Calculations on the CH3CH2OH adsorbate on the Mo(110) slab with a pre-existing adlayer of 2.3 Cp rings/nm² (periodic surface cell of 1.75 square nanometres) with rev-vdW-DF2 (remark: this method missed its lab check on clean surfaces) yield an adsorption energy (negative if bound) of -0.77 eV. Calculations on N2H4 adsorbed on Ru(0001) precovered with 11.8 F per nm² (1.02 nm² cell) with RPBE//rev-vdW-DF2 (remark: the same calculation in rev-vdW-DF2 missed its lab check on clean surfaces) yield an adsorption energy (negative if bound) of -1.80 eV and a change in adsorption energy from the clean surface (positive if weaker) of -1.02 eV.